First-principles data

compound & symmetry & system & functional & remark & magnetic moment per 1-atom cell at 12.5% tensile strain [Bohr magnetons] & magnetic moment per 1-atom cell at 15% tensile strain [Bohr magnetons] & magnetic moment per 1-atom cell at 17.5% tensile strain [Bohr magnetons] & magnetic moment per 1-atom cell at 20% tensile strain [Bohr magnetons] & magnetic moment per 1-atom cell at 22.5% tensile strain [Bohr magnetons] & magnetic moment per 1-atom cell at 25% tensile strain [Bohr magnetons] \\
\hline
Co & Fm-3m & under uniaxial tension along [111], all other stress components relaxed & PBEsol & past the first instability in PBEsol & 1.69 & 1.7 & 1.71 & 1.73 & 1.74 & 1.75 \\